Computed values

InGa3PAs3 (Pmm2) by HSE03 => calculated smallest direct gap 0.846 eV
PbSnI6 (R3), +1.5% shear strain between [1-100] and [0001] by PBE+D3(BJ) => mean distance to the nearest neighbour 2.946 Å, shortest distance from Sn to its first shell of neighbours 2.902 Å, longest distance from Sn to its first shell of neighbours 2.921 Å
PbSnSSe (Pm), -3% biaxial strain in the (001) plane by B3PW91 => calculated smallest direct gap 1.615 eV
GaHfN2F (P-6m2) by HSE06 => calculated smallest direct gap 2.851 eV